First-principles data

DFT-r2SCAN run on Sc2Ir3Si5 in C2/c finished: formation energy = -0.93 eV per atom
r2SCAN+U run on Bi2Mn12O25 in I4/m finished: formation energy = -1.85 eV per atom
DFT-PBE run on NaLu2Ir in Fm-3m finished: density = 11.04 g/cm³, energy above competing phases = 249 meV/atom, cohesive energy = 4.52 eV/atom, states at Fermi level = 0.55 per eV per atom
VASP (PBEsol with hybrid band edges) run on GeSi:Ga,Sb (35% Si, N_Ga = 10^20.12 cm⁻³, N_Sb = 10^20 cm⁻³, T_growth = 750 °C) finished: log10 of the holes per cm³ = 19.50, log10 of the solubility per cm³ = 20.39, supersaturation = -0.0258 eV
Our DFT code (PBEsol) run on 19-nm-thick silicon with 6×10²⁰ P atoms/cm³ on a wafer with 1×10¹⁸ B atoms/cm³ following heat treatment at 1250 °C for 0.01 s finished: sheet resistance = 198 Ω/sq, active dopant at the surface = 40.5 10¹⁹ cm⁻³
r2SCAN+rVV10 run on LaAcTh4 in P3m1 finished: net magnetic moment = 0.00 μB per atom
HSE06+D3 run on HgBrCl in Pmmn finished: formation energy = -0.63 eV per atom
r2SCAN+rVV10 run on FeBrCl in P2221 finished: exfoliation energy = 12.3 meV/Å², exfoliation energy without the dispersion term = 2.8 meV/Å²
DFT-r2SCAN run on ErLuCl6 in R-3 finished: density = 4.21 g/cm³, energy above competing phases = 22 meV/atom
vdW-DF3-opt2 run on NaAs4O6Cl in P6/mmm finished: density = 3.64 g/cm³, energy above competing phases = 51 meV/atom
r2SCAN+rVV10 run on La2In in P63/mmc, no spin finished: volume = 32.2 Å³ per atom
DFT-r2SCAN run on LuUSi in P4/nmm finished: volume = 21.1 Å³ per atom